Formula	Symmetry	System	Functional	Remark	Result
ZnAl2Te4	I-4	Pb substituting for Al (site 2 of 2), 1 in 10	vdW-DF-cx	doubtful: it includes the strain energy of another functional's geometry	substitutional energy 1.5 eV
Co4Ni5	No. 139	-	DFT-LDA	doubtful: it includes the strain energy of another functional's geometry	formation energy 0.0 eV/atom
C7Ta6Ti	No. 166	-	MACE-MPA-0 (machine-learned potential)	-	Voigt–Reuss–Hill shear modulus 213.7 GPa; VRH Young's modulus 535.0 GPa; c11 630.5 GPa; c12 207.9 GPa; c13 237.3 GPa; c33 607.7 GPa
Al5TaTi4	No. 123	(101) slab, thickness t = 8.3 Å	r2SCAN+SOC	-	average DOS within approximately ±0.2 eV of the Fermi level 0.929 states/eV per atom
Y4AlCl5	C2/m	(010) surface, 5.6 Å film	AM05	-	theoretical band gap 0.0 eV
Ag5Y	No. 216	neutral Y vacancy, Ag-rich environment, 24 atoms per supercell	GGA-PBEsol	-	defect formation energy 2.1 eV
CaPtGe	Imm2	(100) surface, 6.5 Å film	r2SCAN+rVV10	doubtful: it includes the strain energy of another functional's geometry	γ_surf 1.3 J/m^2
CoPt4	No. 87	(110) slab, thickness t = 4.3 Å	GGA-PBEsol	-	average DOS within approximately ±0.2 eV of the Fermi level 1.744 states/eV per atom; spin polarization around the Fermi energy -24.58 %; highest spin magnetic moment among all atomic sites 2.071 Bohr magnetons
AlIr2Mo	No. 123	(110) slab, thickness t = 8.0 Å	r²SCAN	-	mean nearest-neighbour (NN) spacing 2.547 Å; height difference between the highest and lowest nuclei in the film 6.476 Å; minimum interatomic distance 2.466 Å
Al2GeMgN4	No. 6	S at the N position (next to 1 Al, 1 Ge and 2 Mg), 1 in every 16 substituted	optB88-vdW	-	total magnetization of the cell 0.925 Bohr magnetons; highest spin magnetic moment among all atomic sites 0.194 Bohr magnetons
Nb2PtAl3	P63/mmc	-	MACE-MPA-0 (machine-learned potential)	-	incompressibility 171 GPa
S4V5	No. 87	-	HSE	-	theoretical band gap 0.0 eV
CHf4N5Zr2	No. 12	(010) slab, thickness t = 4.8 Å	GGA-PBEsol	-	average DOS within approximately ±0.2 eV of the Fermi level 0.548 states/eV per atom
Cl6MgMnRb	No. 5	(100) slab, thickness t = 6.5 Å	r²SCAN	-	ionization potential 7.6 eV
F2O6P2Zr	No. 164	two-dimensional structure, 2-layer slab	GGA-PBEsol	-	theoretical E_g^dir 3.945 eV
Pb3SSeTe	No. 12	-	r2SCAN+rVV10	-	theoretical band gap 0.6 eV